DFT results

At the PBEsol on HSE06 geometries level, interstitial H (charge -1; 2.5 Å into the amorphous SiO2 from the SiO2/Hf0.5Zr0.5O2 interface nearest the channel's lower face; nearest its centre are H at 0.0 Å, Si at 1.5 Å and O at 2.3 Å) in a stack of Hf0.5Zr0.5O2/SiO2 on Si(001) (remark: atoms' shifts narrowly missed their lab check; one small model of the interface; atoms move off their sites) shows a defect-induced initial-state Si 2p core-level shift for one atom 1.5 Å from the defect center of -1.05 eV, a defect-induced initial-state O 1s core-level shift for one atom 2.3 Å from the defect center of -1.21 eV, a defect-induced initial-state O 1s binding-energy shift for one atom 2.5 Å from the defect center (lower-valued of 2 site types at that distance) of -0.19 eV, an initial-state O 1s core-level shift (CLS) in binding energy due to the defect for a single atom at 2.5 Å from its centre (higher in value of 2 inequivalent sites there) of 0.10 eV, a defect-induced initial-state O 1s core-level shift for one atom 2.6 Å from the defect center of 0.02 eV and a defect-induced initial-state O 1s core-level shift for one atom 3.1 Å from the defect center of 0.10 eV.
According to PBEsol on HSE06 geometries, an O vacancy with added H and F (charge +2; 0.9 Å into the amorphous InGaZnO4 from the interface; nearest its centre are F at 1.1 Å, Si at 1.7 Å and O at 1.9 Å) in a stack of model 2 of the amorphous SiO2/amorphous InGaZnO4 heterostructure (remark: atoms' shifts narrowly missed their lab check; one small model of the interface) has a defect-induced initial-state Si 2p core-level shift for one atom 1.7 Å from the defect center of 1.37 eV, a defect-induced initial-state O 1s core-level shift for one atom 1.9 Å from the defect center of 1.13 eV, a defect-induced initial-state O 1s core-level shift for one atom 2.6 Å from the defect center of 0.84 eV, a defect-induced initial-state In 3d core-level shift for one atom 2.6 Å from the defect center of 0.78 eV, a defect-induced initial-state O 1s core-level shift for one atom 3.0 Å from the defect center of 2.10 eV and a defect-induced initial-state O 1s binding-energy shift for one atom 3.1 Å from the defect center (3rd highest value among 3 site types at that distance) of 0.44 eV.
At the PBEsol on HSE06 geometries level, a Si dangling bond (backed by three C) with added SH (charge 0; 0.8 Å into the amorphous SiO2 from the interface at the Si face (0001) of 4H-SiC; nearest its centre are S at 0.8 Å, H at 1.3 Å and Si at 1.7 Å) in a stack of SiO2 on the polar faces of 4H-SiC (remark: atoms' shifts narrowly missed their lab check; one small model of the interface) shows a defect-induced initial-state Si 2p core-level shift for one atom 3.0 Å from the defect center of 0.07 eV, a defect-induced initial-state O 1s core-level shift for one atom 3.0 Å from the defect center of -0.41 eV, a defect-induced initial-state C 1s core-level shift for one atom 3.1 Å from the defect center of 0.19 eV, a defect-induced initial-state Si 2p core-level shift for one atom 3.2 Å from the defect center of 0.05 eV, a defect-induced initial-state O 1s core-level shift for one atom 3.3 Å from the defect center of 0.11 eV and a defect-induced initial-state Si 2p core-level shift for one atom 3.3 Å from the defect center of -0.32 eV.
According to PBEsol on HSE06 geometries, a Ge vacancy (charge -2; 6.3 Å into the Si0.75Ge0.25 from the interface; nearest its centre are Si at 1.3 Å, Si at 2.1 Å and Ge at 2.1 Å) in a stack of SiO2-capped Si0.75Ge0.25(001) pseudomorphically strained to silicon (remark: atoms' shifts narrowly missed their lab check; one small model of the interface; the alloy is an ordered stand-in) has a defect-induced initial-state Si 2p core-level shift for one atom 1.3 Å from the defect center of 0.41 eV, a defect-induced initial-state Si 2p binding-energy shift for one atom 2.1 Å from the defect center (lower-valued of 2 site types at that distance) of -0.75 eV, an initial-state Si 2p core-level shift (CLS) in binding energy due to the defect for a single atom at 2.1 Å from its centre (higher in value of 2 inequivalent sites there) of -0.67 eV, a defect-induced initial-state Ge 2p core-level shift for one atom 2.1 Å from the defect center of -0.86 eV, a defect-induced initial-state Si 2p core-level shift for one atom 3.4 Å from the defect center of -0.55 eV and a defect-induced initial-state Si 2p core-level shift for one atom 3.5 Å from the defect center of -0.59 eV.
According to PBEsol on HSE06 geometries, interstitial H (charge 0; spin moment 1 μB; at the interface; nearest its centre are H at 0.0 Å, Si at 1.5 Å and O at 2.4 Å) in a stack of (001)Si/Si4O5N2 structure (remark: atoms' shifts narrowly missed their lab check; one small model of the interface; atoms move off their sites) has a defect-induced initial-state Si 2p core-level shift for one atom 1.5 Å from the defect center of -0.90 eV, a defect-induced initial-state O 1s binding-energy shift for one atom 2.4 Å from the defect center (lower-valued of 2 site types at that distance) of -0.15 eV, an initial-state O 1s core-level shift (CLS) in binding energy due to the defect for a single atom at 2.4 Å from its centre (higher in value of 2 inequivalent sites there) of 0.34 eV, a defect-induced initial-state N 1s core-level shift for one atom 2.5 Å from the defect center of -0.24 eV, a defect-induced initial-state Si 2p core-level shift for one atom 2.8 Å from the defect center of -0.06 eV and a defect-induced initial-state O 1s core-level shift for one atom 2.9 Å from the defect center of 0.11 eV.
According to PBEsol on HSE06 geometries, an O dangling bond (backed by one Si) (charge 0; spin moment 1 μB; 0.7 Å into the amorphous SiO2 from the interface; nearest its centre are O at 0.0 Å, Si at 1.6 Å and O at 3.1 Å) in a stack of model structure 2 for the SiO2-on-Si(111) system (remark: atoms' shifts narrowly missed their lab check; one small model of the interface; not converged with the cell's size) has a defect-induced initial-state Si 2p core-level shift for one atom 3.8 Å from the defect center of 0.03 eV and a defect-induced initial-state O 1s core-level shift for one atom 3.9 Å from the defect center of -0.05 eV.
According to PBEsol on HSE06 geometries, interstitial H (charge -1; 0.5 Å into the Si from the interface; nearest its centre are H at 0.0 Å, Si at 1.6 Å and Si at 2.5 Å) in a stack of pseudomorphic Si0.5Ge0.5 on Si(001) (remark: atoms' shifts narrowly missed their lab check; one small model of the interface) has a defect-induced initial-state Si 2p core-level shift for one atom 1.6 Å from the defect center of -0.44 eV, a mean defect-induced chemical shift of the silicon 2p binding energy (initial state, 2 atoms at 2.5 Å from the defect centre) of -0.27 eV, a defect-induced initial-state Ge 2p core-level shift for one atom 2.5 Å from the defect center of -0.30 eV, a mean defect-induced chemical shift of the silicon 2p binding energy (initial state, 2 atoms at 2.6 Å from the defect centre) of -0.39 eV, a defect-induced initial-state Si 2p core-level shift for one atom 2.7 Å from the defect center of -0.39 eV and a mean defect-induced chemical shift of the silicon 2p binding energy (initial state, 3 atoms at 2.9 Å from the defect centre) of -0.21 eV.
According to PBEsol on HSE06 geometries, a Si dangling bond (backed by one Ge, one O and one Si) (charge 0; spin moment 1 μB; 0.4 Å into the Si0.5Ge0.5 from the Si0.5Ge0.5/SiO2 interface at the channel's lower face; nearest its centre are Si at 0.0 Å, O at 1.6 Å and Si at 2.3 Å) in a stack of HfO2/SiO2 on Si0.5Ge0.5(001) pseudomorphically strained to Si (remark: atoms' shifts narrowly missed their lab check; one small model of the interface; the alloy is an ordered stand-in) has a defect-induced initial-state Si 2p core-level shift for one atom 0.0 Å from the defect center of 0.04 eV, a defect-induced initial-state O 1s core-level shift for one atom 1.6 Å from the defect center of 0.07 eV, a defect-induced initial-state Si 2p core-level shift for one atom 2.3 Å from the defect center of 0.05 eV, a defect-induced initial-state Ge 2p core-level shift for one atom 2.4 Å from the defect center of 0.01 eV, a defect-induced initial-state Si 2p core-level shift for one atom 3.2 Å from the defect center of 0.01 eV and a defect-induced initial-state Ge 2p core-level shift for one atom 3.7 Å from the defect center of 0.01 eV.
According to PBEsol on r2SCAN geometries, N on O's site (1.9 Å into the amorphous SiO2 from the electrode's outer plane; nearest its centre are N at 0.0 Å, Si at 1.6 Å and Si at 1.7 Å) in a stack of a-SiO2 between two TiN(001) contacts (1.7 extra O/nm²) (remark: atoms' shifts narrowly missed their lab check; one small model of the interface) has a defect-induced initial-state Si 2p core-level shift for one atom 1.6 Å from the defect center of -0.81 eV, a defect-induced initial-state Si 2p core-level shift for one atom 1.7 Å from the defect center of -0.73 eV, a defect-induced initial-state Ti 2p core-level shift for one atom 2.0 Å from the defect center of 0.02 eV, a defect-induced initial-state O 1s binding-energy shift averaged over 2 atoms 2.6 Å from the defect center (lower-valued of 2 site types at that distance) of -0.33 eV, an initial-state O 1s core-level shift (CLS) in binding energy due to the defect for a single atom at 2.6 Å from its centre (higher in value of 2 inequivalent sites there) of 0.01 eV and a defect-induced initial-state N 1s core-level shift for one atom 2.6 Å from the defect center of -0.07 eV.
According to PBEsol on HSE06 geometries, an O vacancy with added 2 F (charge 0; 0.1 Å into the amorphous SiO2 from the interface; nearest its centre are F at 1.1 Å, F at 1.4 Å and Si at 2.0 Å) in a stack of monoclinic-phase (001) HfO2 on top of a-SiO2 (remark: atoms' shifts narrowly missed their lab check; one small model of the interface; atoms move off their sites) has a defect-induced initial-state Si 2p core-level shift for one atom 2.0 Å from the defect center of 0.48 eV, a defect-induced initial-state O 1s core-level shift for one atom 2.3 Å from the defect center of 0.32 eV, a defect-induced initial-state Hf 4f core-level shift for one atom 2.5 Å from the defect center of 0.02 eV, a defect-induced initial-state Hf 4f core-level shift for one atom 2.6 Å from the defect center of 0.35 eV, a defect-induced initial-state O 1s core-level shift for one atom 2.6 Å from the defect center of 1.37 eV and a defect-induced initial-state O 1s core-level shift for one atom 2.7 Å from the defect center of -0.02 eV.
At the PBEsol on HSE06 geometries level, interstitial O (charge 0; 1.4 Å into the amorphous SiO2 from the Si/SiO2 interface at the channel's upper face; nearest its centre are O at 0.0 Å, Si at 1.6 Å and Si at 1.6 Å) in a stack of HfO2 on Si(001) with an interfacial SiO2 layer (remark: atoms' shifts narrowly missed their lab check; one small model of the interface; atoms move off their sites) shows a defect-induced Si 2p BE shift without final-state effects (one atom 4.2 Å from the defect center, maximum signed value of the 3 site types there) of 0.37 eV.